Computed values

Within r²SCAN, FeCo4Zn (space group Cmmm) is found to have an elastic constant (C44) of 149 GPa, an elastic constant (C55) of 41.5 GPa and an elastic constant (C66) of 149 GPa. Within r²SCAN, SrPb2Br6·5H2O (space group C2/c, #15) is found to have an elastic constant (C44) of 7.2 GPa, an elastic constant (C55) of 9.3 GPa, an elastic constant (C66) of 9.3 GPa, an elastic constant (C15) of 0.2 GPa, an elastic constant (C25) of 1.1 GPa and an elastic constant (C35) of -2.9 GPa. Within r²SCAN, Ba3Ir4Zn2 (space group C2/m, #12) is found to have an elastic constant (C46) of 6.7 GPa. Within r²SCAN+rVV10, Sr2AgBi (space group Fm-3m, #225) is found to have an elastic constant (C11) of 73.9 GPa, an elastic constant (C12) of 16.8 GPa and an elastic constant (C44) of 20.3 GPa. Sc2CoNi3Si4 (space group P-4m2, #115) was studied in r²SCAN, where its elastic constant (C11) equals 250 GPa, its elastic constant (C12) equals 78.4 GPa, its elastic constant (C13) equals 134 GPa, its elastic constant (C33) equals 241 GPa, its elastic constant (C44) equals 83.0 GPa and its elastic constant (C66) equals 71.2 GPa. Within r²SCAN, Sr5Nb5O17 (space group Pnnm) is found to have an elastic constant (C44) of 67.8 GPa, an elastic constant (C55) of 96.5 GPa and an elastic constant (C66) of 38.4 GPa. Within r²SCAN+U, SrVF5 (space group C2/c, #15) is found to have an elastic constant (C44) of 32.9 GPa, an elastic constant (C55) of 50.1 GPa, an elastic constant (C66) of 15.3 GPa, an elastic constant (C15) of 51.8 GPa, an elastic constant (C25) of -18.4 GPa and an elastic constant (C35) of -24.3 GPa. Sc3AsSe2 (space group Immm) was studied in r²SCAN, where its elastic constant (C11) equals 151 GPa, its elastic constant (C12) equals 32.3 GPa, its elastic constant (C13) equals 72.2 GPa, its elastic constant (C22) equals 212 GPa, its elastic constant (C23) equals 34.2 GPa and its elastic constant (C33) equals 144 GPa.